Simulation summary

With DFT-PBEsol, we obtain for Si at the Ga position in tetragonal AlGaIn2Sb4 (space group P-4m2, tetragonal) (1 of 4 replaced) (remark: doubtful) a substitution energy of 1.1 eV. With DFT-HSE06, we obtain for a (11-20)-oriented film of BiZrHfSb (thickness of about 10 Å, with substitution of the outermost Bi by As) a density of states within about 0.2 eV of the Fermi level of 0.557 states/eV per atom.